First-principles data

compound, space group, system, theory, remark, result
CdSe, P63mc, "interstitial Na at the I2 stacking fault on (0001), charge +1, relative to its lowest site in the bulk on the polar fault's lower-energy side", r²SCAN (VASP), not checked against measurements; uncertain by about 0.01 eV from the potential step across the fault, "site energy at 1.3 Å from the fault center toward the cation face, next to 4 Cd and 6 Se 0.285 eV; defect site energy at a distance of 1.3 Å from the central plane of the fault in the anion-face direction (coordination: 4 Se) 0.296 eV; site energy at 2.2 Å from the fault center toward the cation face, next to 4 Se 0.314 eV; relative energy of the site coordinated by 4 Cd and 6 Se atoms, 2.2 Å from the fault centre towards the anion-terminated face 0.264 eV; site energy at 5.2 Å from the fault center toward the cation face, next to 6 Se and 3 Cd 0.054 eV; relative energy of the site coordinated by 6 Se and 3 Cd atoms, 5.5 Å from the fault centre towards the anion-terminated face 0.005 eV"
scandium trialuminide (Al₃Sc), Pm3̄m, "substitutional Ga on the Sc sublattice at an anti-phase boundary on (111), with a shift of 1/2[1-10], relative to its site in the bulk", RPBE on rescaled r²SCAN geometries (VASP), not checked against measurements; the reference site may not be converged, relative energy of the site adjacent to 11 Al and 1 Sc atoms at a distance of 1.2 Å from the middle of the fault -0.621 eV; E_site at d = 3.5 Å from the fault center (next to 12 Al) -0.173 eV